Y3Ag2Si4 in C2/m, (010) surface, 8.4 Å film / HSE06 hybrid DFT / density of states within about 0.2 eV of the Fermi level: 0.224 states/eV per atom
GePtZr in Pnma, no. 62, (001) surface, d_slab = 3.8 Å / HSE06 hybrid DFT / density of states within about 0.2 eV of the Fermi level: 0.671 states/eV per atom
AsHf2P in R-3m, no. 166 / r²SCAN-L / density of states within about 0.2 eV of the Fermi level: 0.399 states/eV per atom / mean Fermi velocity: 5.692 10⁵ m/s
ScPtSn, (110) film, about 9 Å thick, with Au for the outermost Pt / rMS-RPBEl / density of states within about 0.2 eV of the Fermi level: 0.855 states/eV per atom
MoPdPt, (110) thin film, approximately 11 Å thick, indexed in the ordered unit cell, with Ag on the outermost Pd sites / SG4 / density of states within about 0.2 eV of the Fermi level: 0.682 states/eV per atom
B2MoNi, (001) thin film, approximately 13 Å thick, indexed in the ordered unit cell, with Ir on the outermost Ni sites / HSE12 / density of states within about 0.2 eV of the Fermi level: 0.245 states/eV per atom
AgCuGe2La in I-4m2, no. 119, (100) surface, d_slab = 8.5 Å / vdW-DF3-opt2 / density of states within about 0.2 eV of the Fermi level: 0.546 states/eV per atom
CoPtCuAl5 in P4mm, (110) surface, 10.0 Å film / HSE06 hybrid DFT / density of states within about 0.2 eV of the Fermi level: 0.289 states/eV per atom / spin polarisation near the Fermi level: -0.13 % / largest spin moment on one atom: 1.606 μB